Computed values

- ordered InP₀.₅As₀.₅ (110) surface in #122, 6.3 Å film: PBEsol mean distance to the nearest neighbour 2.554 Å, distance between the film's outermost nuclei 4.829 Å, shortest distance between two atoms 2.512 Å
- FeBi₂ScO₆ in #146, neutral vacancy on the Bi sublattice (site 2 of 2), 30-atom cell: r2SCAN net spin moment of the cell 12 μB, largest spin moment on one atom 4.054 μB
- Si₃C in #160: PBE volume 14.8 Å³ per atom
- AlGa₂P₃ (100) surface in #44, 7.7 Å film: LDA computed smallest direct gap 1.420 eV
- InPd₂Lu₂ (100) surface in #127, 7.5 Å film: LDA (VWN) (remark: doubtful) density of states within about 0.2 eV of the Fermi level 0.621 states/eV per atom
- GaS, As substituting for S in a sheet, under +1.2% of biaxial strain in its plane, 5.56% As: HSE03 (remark: doubtful) ionization potential 6.26 eV
- ReSTe in I-4m2, neutral S vacancy, 24-atom cell: PBE0 (remark: doubtful) net spin moment of the cell 0.500 μB, largest spin moment on one atom 0.780 μB
- ZrHfN in #31, O at the N position, 1 in 8: PBEsol substitution energy -1.44 eV
- ordered Ga₀.₆Al₀.₄As₀.₆Sb₀.₄ (100) surface in #119, 4.2 Å film: LDA computed band gap 1.05 eV
- HgKAs (112̄0) surface in #194, 4.5 Å film: PBEsol electron affinity 1.68 eV
- ordered In₀.₂Al₀.₈P (112̄0) surface in #160, 7.8 Å film: PBE+D3(BJ) (remark: doubtful: it includes the strain energy of another functional's geometry) surface energy 1.05 J/m²
- ordered Hf₀.₂₅Zr₀.₇₅C in #65, Y at the Hf position, under -2.4% of biaxial strain in the (110) plane, 1 in 4: PBEsol density of states within about 0.4 eV of the Fermi level 0.160 states/eV per atom
- Ga₂AlN₃ (100) surface in #44, 9.5 Å film: r2SCAN electron affinity 3.54 eV
- Mo₂Zr in #141, neutral Zr antisite on the Mo site, under -0.8% of biaxial strain in the (001) plane, 24-atom cell, Zr-rich: PBEsol defect formation energy 0.52 eV
- HfTa2NbN4 in P-6m2, Zr substituting for Hf, 1 in 4: AM05 density of states within about 0.4 eV of the Fermi level 0.234 states/eV per atom
- L11 CuNi (101̄0) surface in #166, 3.6 Å film: PBEsol (remark: doubtful) largest spin moment on one atom 0.574 μB